First-principles data

- lone Ti adatom on Ti(0001) strained biaxially by +1.5%: DFT (PBEsol) (remark: not checked against measurements) hopping diffusion barrier in the easiest direction 0.093 eV
- grain boundary diffusion of Ga along the Σ5 (310)[001] symmetric tilt grain boundary in fcc Rh: RPBE (remark: the same calculation in r2SCAN missed its lab check; may depend on the cell's width) activation energy including any defect formation (along [001]) 1.91 eV, activation energy in the easiest direction minus the bulk's -1.71 eV, activation energy in the easiest direction minus the bulk's, plus the segregation energy -1.99 eV